DFT results

adsorbate-free monoclinic HfO2(-111) surface, ordered monolayer of the sulfonic acid C6H6O3S (R-SO3H → RSO3* + H*, R = phenyl, H* on a surface anion), Γ = 2.29 molecules nm⁻², 1/cell / optB88-vdW on rev-vdW-DF2 geometries (remark: not checked against measurements) / reaction energy per molecule relative to the uncoated surface and gas-phase molecules (negative = favorable): -3.76 eV
bare (110) face of tungsten, reaction Ru(tmm)(CO)3 → C7H5O3Ru* + H* (by C-H scission; Ru(tmm)(CO)3 = tricarbonyl(trimethylenemethane)ruthenium) at a full inhibitor layer of butanethiol (bound by BuSH → C4H9* + S* + ½ H2; 2.7 per nm²), cell footprint 1.48 nm² / optB88-vdW//r²SCAN+rVV10 (remark: not checked against measurements; the inhibitors move aside, over an unknown barrier) / reaction energy with the products still adsorbed, referenced to the separated reactants: -0.36 eV